Q: What does r2SCAN give for orthorhombic SnCu2SiSe4 in Ama2?
A: The formation energy is -0.23 eV/atom.

Q: What does r2SCAN give for monoclinic Li6O13 in Pm?
A: The formation energy is -0.88 eV/atom.

Q: What does r²SCAN+rVV10 give for monoclinic BeSbF5 in C2/m?
A: The formation energy is -2.86 eV/atom.

Task: estimate the HSE06 result for tetragonal FeCs2F6 in I4/mmm.
Answer: formation energy -2.60 eV/atom

Task: estimate the PBE result for hexagonal SiP2O7 in P63/mmc.
Answer: formation energy -2.23 eV/atom

Q: What does r²SCAN+D4 give for orthorhombic PHF2 in P212121?
A: The formation energy is -1.56 eV/atom.

Q: What does r2SCAN give for orthorhombic RhNiCr in Cmmm (without spin polarization)?
A: The formation energy is 0.12 eV/atom.

Q: What does PBE give for cubic Ir3Fe in Pm-3m?
A: The formation energy is -0.06 eV/atom.

Q: What does r2SCAN give for orthorhombic FeLiN in Pmn21?
A: The formation energy is -0.42 eV/atom.

Q: What does r²SCAN+rVV10 give for wurtzite InSb?
A: The formation energy is -0.19 eV/atom.
Measurements on InSb (cubic, F-43m) find a formation enthalpy of -30.5 kJ/mol (298 K).

Task: estimate the r²SCAN+U result for HfVF6 in Fm-3m.
Answer: formation energy -3.68 eV/atom

Q: What does HSEsol give for orthorhombic InCd2K2P3 in Amm2?
A: The formation energy is -0.26 eV/atom.

Q: What does r²SCAN+rVV10 give for orthorhombic HoSBr in Pmmn?
A: The formation energy is -2.31 eV/atom.

Q: What does r2SCAN give for Mn3Co4SiC in Pmmm?
A: The formation energy is -0.19 eV/atom.

Task: estimate the r²SCAN+U result for orthorhombic CrBa2O4 in Cmce.
Answer: formation energy -2.71 eV/atom

Q: What does r²SCAN+rVV10 give for rhombohedral YNaS2 in R-3m?
A: The formation energy is -2.16 eV/atom.

Task: estimate the r²SCAN+rVV10 result for orthorhombic PdCsF5 in Immm (without spin polarization).
Answer: formation energy -2.03 eV/atom

Q: What does r2SCAN give for cubic Ir4YLa in F-43m?
A: The formation energy is -0.80 eV/atom.

Task: estimate the r2SCAN result for cubic Be20ReB2 in Fd-3m.
Answer: formation energy 0.00 eV/atom

Task: estimate the r2SCAN result for monoclinic RuCaSr2O6 in P21/c.
Answer: formation energy -2.41 eV/atom

Q: What does r2SCAN give for ThCr2Si2-type Pd2LaAs2?
A: The formation energy is -0.99 eV/atom.

Task: estimate the r2SCAN result for orthorhombic ZnLi2O2 in Pna21.
Answer: formation energy -1.81 eV/atom

Q: What does r2SCAN give for monoclinic Fe2NaCsO4 in P21?
A: The formation energy is -1.74 eV/atom.

Q: What does r²SCAN+D4 give for orthorhombic HgBrCl in Cmc21?
A: The formation energy is -0.69 eV/atom.